Calculated properties

Q: What does AMSET without the carriers' screening of phonons (r2SCAN's bands fitted to HSE06's, with spin-orbit coupling) give for chalcopyrite LiGaTe2 (space group I-42d)?
A: The μ_p at 600 K from AMSET is 22 cm²/Vs, the (S²σ)_max for hole doping (AMSET, T = 600 K) is 11.0 μW/(cm K²), the Seebeck coefficient calculated with AMSET at 600 K and a hole concentration of 10¹⁹ cm⁻³ is 357 uV/K, the maximum p-type thermoelectric figure of merit at 600 K (assumed κ_L) is 0.41, the hole mobility μ_h at 600 K along the second-highest-mobility axis (AMSET) is 20 cm²/Vs and the intrinsic hole–polar-phonon scattering rate at 600 K is 119.2 per ps.

Task: estimate the r²SCAN result for the (110) surface of antiperovskite TlTi3N.
Answer: work function 3.67 eV

Task: estimate the r2SCAN with independent particles and HSE06's gap, at 589 nm result for TiGeO4 (space group Cmmm).
Answer: birefringence Δn at 589 nm for a photon energy below the direct gap 0.175 and refractive index at 589 nm (for photon energies below the direct gap) 2.26

Q: What does r²SCAN give for ZnCu2SiTeS3 (space group Cm)?
A: The high-frequency dielectric constant ε_∞ (r2SCAN) is 7.70.

Q: What does r²SCAN give for ZrHfCa4O8 (space group Pbam)?
A: The calculated energy band gap is 4.34 eV.

Q: What does PBEsol give for the (0001) surface of IrNi3Y2 (space group R-3m) (spin-unpolarized)?
A: The γ_surf is 1.90 J m⁻².

Q: What does r²SCAN give for CsGeTaS5 (space group P-1)?
A: The shear modulus μ is 10 GPa and the tensile modulus is 26 GPa.

Task: estimate the r2SCAN+rVV10 result for Y2CaSe2S2 (space group P2/m).
Answer: bulk modulus 50 GPa

Q: What does HSE06 give for Sc2GeSe (space group P4/mmm)?
A: The calculated energy band gap is 0.00 eV.

Q: What does HSE06 give for NpBa6O8 (space group Fm-3m)?
A: The calculated minimum direct band gap is 2.54 eV.

Task: estimate the HSE06 result for Ni3Hf3Sb4 (space group I-43d).
Answer: calculated minimum direct band gap 1.01 eV

Q: What does r²SCAN give for SnPd5As (space group P4/mmm)?
A: The net spin moment is 0.00 μ_B/atom.

Q: What does r²SCAN give for the (107) surface of Fe3Co4 (space group I4/mmm)?
A: The γ_surf is 2.68 J m⁻².

Q: What does r²SCAN give for Zr3NiAs2 (space group Pnma)?
A: The cell volume per atom is 18.0 Å³/atom.

Task: estimate the r²SCAN result for ScPt7Ge2 (space group I4/mmm).
Answer: cell volume per atom 16.2 Å³/atom

Q: What does r²SCAN give for PrPd2Au4 (space group I4/mmm)?
A: The ratio of the second-largest to the largest principal plasma energy is 1, the solar absorptance of a flat surface is 39 %, the visible light transmittance of a film 10 nm thick is 30 %, the plasmonic FOM (−Re ε/Im ε) at 633 nm is 0.37, the reflectance (633 nm) is 58 % and the ΔR between polarizations at 633 nm is 0 points.